r2SCAN+D3(BJ)-ATM run on Cr3Si-type Nb3Pt, Lu on the Pt site, 1-in-8 replacement finished: near-Fermi-level density of states (DOS, window half-width ≈ 0.4 eV) = 0.964 states/eV per atom
GGA-PBEsol run on Y2Pt4NiGa3 in C222, No. 21, Al on the Pt site (site 2 of 3), 1-in-12 replacement finished: near-Fermi-level density of states (DOS, window half-width ≈ 0.4 eV) = 0.578 states/eV per atom